Crystal; Case; Method; Shortest Cl–Mo distance between the molecule and the surface (Cl in the molecule, Mo in the surface) [angstrom]; Shortest Mo(molecule)–Mo(surface) distance [angstrom]; Vertical distance of the precursor's Mo above the undisturbed layer's highest heavy atom [angstrom]; net QTAIM (Bader) charge of the adsorbed species [e]
Mo (110), bare; "MoCl5 adsorbed on a full inhibitor layer of pentanenitrile (bound by BuCN → C5H8N* + ½ H2; 2.6 per nm²), less one molecule per cell,, 1.54 nm² supercell"; r2SCAN+rVV10; 2.52; 2.62; -0.9; -1.91